DFT results

With RPBE//rev-vdW-DF2, we obtain for SiCl2I* on Si/Ti-terminated Ti5Si3(0001) (remark: the same calculation in rev-vdW-DF2 missed its lab check; the program warned about an electronic state) an E_form using HCl, SiH4, HI and H2 gases as references of -3.70 eV.
Calculations on F interstitial near the amorphous Al2O3/amorphous InGaZn4O7 interface (7.0 Å into the amorphous InGaZn4O7 from interface 1, bonded to 1 In + 1 Zn at charge +1, bonded to 1 In + 1 Zn at charge -1, Fermi level at the VBM of amorphous InGaZn4O7, against F2 molecules) with r²SCAN (remark: one site in one model; not checked against measurements) yield a formation energy (q = -1) of -2.06 eV.
With r²SCAN, we obtain for a Si vacancy near the interface of SiO2 on the polar faces of 4H-SiC (model 4) (1.3 Å into the 4H-SiC from interface 2, the C face, (000-1), of 4H-SiC against SiO2, at a site bonded to 4 C, Fermi level at the VBM of 4H-SiC, against Si) (remark: one site in one model; the defect moves or rebonds away from this site; includes a wider rearrangement of the stack; its rebonding leaves an atom further out short of a bond; not checked against measurements) a formation energy (q = 0) of 3.98 eV.
Calculations on Ru(Me-amd) adsorbed on Al/Ru-terminated RuAl(110) (Me-amd: N,N'-dimethylacetamidinate) with RPBE//rev-vdW-DF2 (remark: the same calculation in rev-vdW-DF2 missed its lab check) yield a formation energy relative to Ru(s), CH4(g), NH3(g) and H2(g) of 5.68 eV.
With rev-vdW-DF2, we obtain for SiHF2 on the (100) surface of iridium (remark: this method missed its lab check) a ΔE_form with HF, SiH4 and H2 gases as the energy reference of -3.84 eV.
With r²SCAN, we obtain for interstitial O near the interface of amorphous SiO2 on amorphous InGaZnO4 (1.8 Å into the amorphous InGaZnO4 from interface 1, bonded to 1 In + 1 Si + 1 Zn at charge +2, bonded to 1 In + 1 Si + 1 Zn at charge -2, Fermi level at the VBM of amorphous InGaZnO4, against O2 molecules) (remark: one site in one model; the defect moves or rebonds away from this site; not converged with the cell's size; its depth differs with its charge; not checked against measurements) a formation energy (q = +2) of 0.25 eV.
Calculations on interstitial O near the interface of amorphous HfO2 on amorphous InGa3Zn2O8 (3.4 Å into the amorphous HfO2 from interface 2, bonded to 2 Hf + 1 O at charge +2, bonded to 3 Hf at charge -2, Fermi level at the VBM of amorphous InGa3Zn2O8, against O2 molecules) with HISS (remark: one site in one model; the defect moves or rebonds away from this site; its depth differs with its charge; not checked against measurements) yield a formation energy (q = -1) of 3.21 eV and a formation energy (q = -2) of 4.96 eV.
Calculations on O interstitial in 1:4:1 (In:Ga:Zn) amorphous In-Ga-Zn oxide (at a site where it sits at charge 0 as a peroxide ion, one O bonded to Ga at 1.92 and 1.95 Å, the other O to Ga at 2.03 Å and Zn at 2.06 Å, E_F at the CBM, referenced to ½O2) with HSE06 (remark: a learned potential made the glass; not checked against measurements, and a related check on crystals missed; one site in one model; includes a lasting rearrangement of the glass) yield a defect formation energy, q = -2 of -1.64 eV.
Calculations on TaCl adsorbed on Si-terminated TaSi2(10-12) precovered with 5.2 Cl per nm² (1.53 nm² cell) with r2SCAN+rVV10//rev-vdW-DF2 (remark: the same calculation in rev-vdW-DF2 missed its lab check on clean surfaces; the layer rearranges into a higher form than its reference, and a lower one may exist) yield an E_form (ref. Ta(s), HCl(g), H2(g)) of -1.49 eV and a ΔΔE_ads vs. clean surface (positive = weaker binding) of 0.41 eV.
Calculations on a Si vacancy near the interface of coherently strained Ge on Si(001) (2.1 Å into the Si from interface 1, at a site bonded to 4 Si, Fermi level at the VBM of Ge, against Si) with HSE06 (remark: one site in one model; the defect moves or rebonds away from this site; not checked against measurements) yield a formation energy (q = -1) of 3.19 eV.
Calculations on O interstitial near the amorphous Al2O3/amorphous In3GaZn2O8 interface (2.7 Å into the amorphous In3GaZn2O8 from interface 1, bonded to 1 In + 1 O + 1 Zn at charge +1, bonded to 2 Ga + 1 In at charge -2, Fermi level at the VBM of amorphous In3GaZn2O8, against O2 molecules) with HISS (remark: one site in one model; not converged with the cell's size; not checked against measurements) yield a formation energy (q = -2) of 5.36 eV.
Calculations on vacant O site near the boundary between HfO2 and GaAs(110) (2.0 Å into the amorphous HfO2 from interface 1, the upper (110) face of GaAs against HfO2, at a site bonded to 3 Hf, Fermi level at the VBM of GaAs, against O2 molecules) with HISS (remark: one site in one model; not checked against measurements) yield a formation energy (q = +1) of 6.03 eV, a formation energy (q = 0) of 6.70 eV, a formation energy (q = -1) of 8.43 eV and a formation energy (q = -2) of 9.52 eV.
Calculations on SiH2CH3 on CH3O-covered, Si-terminated NbSi2(10-12) (CH3O coverage 7.8 nm⁻²) (1.53 nm² surface supercell) with RPBE//rev-vdW-DF2 (remark: the same calculation in rev-vdW-DF2 missed its lab check on clean surfaces; the surface itself rearranges; an adsorbed state may be short-lived) yield a ΔE_form with CH4, SiH4 and H2 gases as the energy reference of 1.88 eV and a ΔΔE_ads vs. clean surface (positive = weaker binding) of 1.96 eV.
With HISS, we obtain for interstitial H near the interface of SiO2 on the polar faces of Al0.25Ga0.75N (3.6 Å into the amorphous SiO2 from interface 1, the metal face, (0001), of Al0.25Ga0.75N against SiO2, bonded to 1 O at charge +1, bonded to 1 Si at charge -1, Fermi level at the VBM of Al0.25Ga0.75N, against H2 molecules) (remark: one site in one model; the defect moves or rebonds away from this site; not converged with the cell's size; not checked against measurements) a formation energy (q = 0) of 2.17 eV and a formation energy (q = -1) of 4.14 eV.
Calculations on HfCpCl2 adsorbed on Hf/N-terminated HfN(100) with rev-vdW-DF2 (remark: this method missed its lab check) yield a formation energy relative to Hf(s), CH4(g), HCl(g) and H2(g) of -0.57 eV.
With DD-PBE0, we obtain for self-trapped holes (a peroxide at charge +2) in amorphous InGaZnO4 of low density (5.53 g/cm³) (on atoms within a few Å of an O site at the top of the valence band, originally bonded to Ga at 1.95 Å, Zn at 1.97 Å, Zn at 2.04 Å, Zn at 2.08 Å, Fermi level at the conduction band minimum, against the perfect film) (remark: a learned potential made the glass; not checked against measurements, and a related check on crystals missed; one site in one model) a defect formation energy, q = +2 of 3.56 eV.